DFT results

r²SCAN+rVV10 predicts that a surface Zn atom (bonded to 3 O, and to Cl of the adsorbate; 2.6 Å below the adsorbate-free surface's top heavy atom) beside reacted MoO2Cl2 (split into ClMoO2 (on F, O and Zn) and Cl (on Zn)) on fluorinated wurtzite ZnO(10-10), with 11.9 F per nm² (coverage 0.75 × 10¹⁴ cm⁻²) (remark: the surface is metastable, as it has a lower form; other products may be lower) has a d_min(Zn–O) of 1.88 Å, a largest bonded Zn–O distance of 1.98 Å and a length of the Zn-Cl bond to the adsorbed species of 2.49 Å.
r²SCAN+rVV10 predicts that a surface Zn atom (bonded to 4 O; 1.1 Å below the adsorbate-free surface's top heavy atom) beside intact adsorbed MoF6 on a-InGaZnO4 functionalized with OH at 6.9 groups/nm² (coverage 0.86 × 10¹⁴ cm⁻²) (remark: one small patch, and a learned potential made the glass; the surface is metastable, as it has a lower form; at best metastable, as a reacted form is lower; a bond of the surface opens) has a d_min(Zn–O) of 1.83 Å and a largest bonded Zn–O distance of 2.24 Å.